Calculated properties

Within r2SCAN+rVV10, Tl3Au4Te3 [No. 2] is found to have a signed spin polarisation of the current (majority +, minority −) of 0.0 %.
Ta2NiTe3 [No. 12] was studied in r2SCAN+rVV10, where its signed spin polarisation of the current (majority +, minority −) equals 0.0 %.
MgPd2Ga [Fm-3m] was studied in DFT-r2SCAN, where its signed spin polarisation of the current (majority +, minority −) equals 0.0 %.
ordered Mg0.75Zn0.25Pt [No. 123] was studied in DFT-r2SCAN, where its signed spin polarisation of the current (majority +, minority −) equals 0.0 %.
Y2Ni17 [No. 166] was studied in DFT-r2SCAN, where its signed spin polarisation of the current (majority +, minority −) equals 53 %.
Within DFT-r2SCAN, ZrOsP [Pnma] is found to have a signed spin polarisation of the current (majority +, minority −) of 0.0 %.
Within DFT-r2SCAN, LiCo2O4 [Fd-3m] is found to have a signed spin polarisation of the current (majority +, minority −) of -100 %.
Within DFT-r2SCAN, Th5OsAs4 [No. 129] is found to have a signed spin polarisation of the current (majority +, minority −) of 0.0 %.
Within DFT-r2SCAN, NiGeTe [No. 29] is found to have a signed spin polarisation of the current (majority +, minority −) of 0.0 %.
NiRuTaTe2 [P21] was studied in r2SCAN+rVV10, where its signed spin polarisation of the current (majority +, minority −) equals 0.0 %.
Th6Bi2Sb [No. 139] was studied in r2SCAN+rVV10, where its signed spin polarisation of the current (majority +, minority −) equals 0.0 %.
Pa2CoSb4 [P-4m2] was studied in r2SCAN+rVV10, where its signed spin polarisation of the current (majority +, minority −) equals 0.0 %.
Pt5Cu4Sb [No. 2] was studied in DFT-r2SCAN, where its signed spin polarisation of the current (majority +, minority −) equals 0.0 %.
CoTiNb2S6 [No. 182] was studied in DFT-r2SCAN, where its signed spin polarisation of the current (majority +, minority −) equals 30 %.
Within r2SCAN+rVV10, Ta8HgSe [P4/nmm] is found to have a signed spin polarisation of the current (majority +, minority −) of 0.0 %.
Within r2SCAN+rVV10, Th2IrCl2 [P-3m1] is found to have a signed spin polarisation of the current (majority +, minority −) of 0.0 %.
Hf3Os2IrGe3 [Ima2] was studied in DFT-r2SCAN, where its signed spin polarisation of the current (majority +, minority −) equals 0.0 %.
Within DFT-r2SCAN, ScMnSb [No. 189] is found to have a signed spin polarisation of the current (majority +, minority −) of -46 %.
Y2Pt3Si [No. 7] was studied in DFT-r2SCAN, where its signed spin polarisation of the current (majority +, minority −) equals 0.0 %.
Within DFT-r2SCAN, LaTiO3 [No. 167] is found to have a signed spin polarisation of the current (majority +, minority −) of 100 %.
LiCo4Se4 [No. 25] was studied in DFT-r2SCAN, where its signed spin polarisation of the current (majority +, minority −) equals 0.0 %.